Within DFT (r2SCAN), Li1 Na1 O4 Se1 in I-4 is found to have a distance to the next valence band of 0.00 eV.
B2 Be2 Ca1 F1 K1 O6 in P-31c was studied in DFT (r2SCAN), where its field gradient Vzz (K) equals -1.81 ×10²¹ V/m², its field gradient's asymmetry (K) equals 0.00, its quadrupole coupling size (K) equals 2.64 MHz, its highest NQR line (K) equals 1.32 MHz, its field gradient Vzz (Ca) equals -2.83 ×10²¹ V/m² and its field gradient's asymmetry (Ca) equals 0.00.